According to hybrid DFT (HSE06), tetragonal As3 K2 Na1 O12 Y2 (space group I4₁/acd, no. 142) has an enthalpy of formation of -2.20 eV per atom.
According to DFT (r2SCAN), trigonal Ga1 Li13 Nb14 O28 (space group P3̄, no. 147) has an enthalpy of formation of -2.51 eV per atom.
At the r2SCAN+rVV10 level, cubic C3 Sc4 (space group I4̄3d, no. 220) shows an enthalpy of formation of -0.67 eV per atom.
According to r2SCAN+rVV10, tetragonal In7 Li3 P8 (space group I4̄m2, no. 119) has an enthalpy of formation of -0.41 eV per atom.
According to DFT (r2SCAN), cubic Ba3 O4 Zn1 (space group I4̄3d, no. 220) has an enthalpy of formation of -2.41 eV per atom.
According to r2SCAN+rVV10, Y8Bi7Te9 (space group P-4m2) has an enthalpy of formation of -1.23 eV per atom.
According to r2SCAN+rVV10, rhombohedral C4 Mg1 O1 Si4 (space group R3m, no. 160) has an enthalpy of formation of -0.82 eV per atom.
According to hybrid DFT (HSE06), tetragonal Al1 La1 Li2 O4 (space group I4̄2m, no. 121) has an enthalpy of formation of -2.86 eV per atom.
Measurements on Ca2V2O7 (P-1) find a formation enthalpy of -3083.4 kJ/mol (298 K). According to r2SCAN+rVV10, Ca2V2O7 (space group P-1) has an enthalpy of formation of -3.05 eV per atom.
According to DFT (r2SCAN), rhombohedral N1 Pt2 V1 (space group R3m, no. 160) has an enthalpy of formation of -0.60 eV per atom.
According to r2SCAN+rVV10, KLa5C2Cl10 (space group P21/c) has an enthalpy of formation of -2.36 eV per atom.
According to DFT (r2SCAN), monoclinic O64 Po1 Sr16 Te15 (space group P2, no. 3) has an enthalpy of formation of -1.96 eV per atom.
According to r2SCAN+U+rVV10, orthorhombic Co(H₂PO₂)Cl·H₂O (space group Pbca, no. 61) has an enthalpy of formation of -1.16 eV per atom.
According to DFT (r2SCAN), orthorhombic Hf1 O7 Ta2 (space group Ima2, no. 46) has an enthalpy of formation of -3.27 eV per atom.
According to DFT (r2SCAN), PtCu2Si3 (space group P63/mmc) has an enthalpy of formation of 0.08 eV per atom.
According to DFT (r2SCAN), tetragonal Au1 Ti1 W2 (space group P4/nmm, no. 129) has an enthalpy of formation of -0.23 eV per atom.
At the DFT (r2SCAN) level, cubic Be2 Cu1 Ni1 (space group Fm3̄m, no. 225) shows an enthalpy of formation of -0.26 eV per atom.
At the hybrid DFT (HSE06) level, orthorhombic Cs3 K1 O4 S1 Te1 (space group Pmc2₁, no. 26) shows an enthalpy of formation of -1.69 eV per atom.
At the r2SCANh level, monoclinic lithium metavanadate (space group P2₁/c, no. 14) shows an enthalpy of formation of -2.54 eV per atom.
At the DFT (r2SCAN) level, orthorhombic Co3 Ir1 Pd2 (space group Amm2, no. 38) shows an enthalpy of formation of 0.07 eV per atom.
At the DFT-PBEsol level, trigonal Ni1 Pt3 Sn4 (space group P3̄m1, no. 164) shows an enthalpy of formation of -0.52 eV per atom.
At the DFT (r2SCAN) level, tetragonal ordered CuIn₀.₂₅Ga₂.₇₅As₂S₂ (space group P4̄m2, no. 115) shows an enthalpy of formation of -0.55 eV per atom.
At the r2SCAN+rVV10 level, Ca2GaSbO6 (space group P21/c) shows an enthalpy of formation of -2.56 eV per atom.
According to DFT (r2SCAN), orthorhombic Ba3 Ca2 Ge3 (space group Cmcm, no. 63) has an enthalpy of formation of -0.62 eV per atom.
At the DFT-PBEsol level, Ba4Zr4Al14Te (space group P2/m) shows an enthalpy of formation of -0.43 eV per atom.
According to revTPSS, rhombohedral Au2 N3 Nb4 (space group R3̄m, no. 166) has an enthalpy of formation of -0.84 eV per atom.
According to DFT (r2SCAN), cubic dysprosium ruthenate (space group Fd3̄m, no. 227) has an enthalpy of formation of -2.48 eV per atom.
According to DFT (r2SCAN), Gd12Al17Si3O45N3 (space group P1) has an enthalpy of formation of -3.35 eV per atom.
According to hybrid DFT (HSE06), Cs4Sn(SH)3(SeH)3 (space group R3c) has an enthalpy of formation of -0.66 eV per atom.
According to hybrid DFT (HSE06), monoclinic F9 O6 Rb5 Ti4 (space group C2/m, no. 12) has an enthalpy of formation of -3.14 eV per atom.
According to DFT (r2SCAN), trigonal Ca2 Hf7 O16 (space group P3̄1m, no. 162) has an enthalpy of formation of -3.67 eV per atom.
At the r2SCAN+D4 level, trigonal B8 Li1 N8 (space group P3m1, no. 156) shows an enthalpy of formation of -1.23 eV per atom.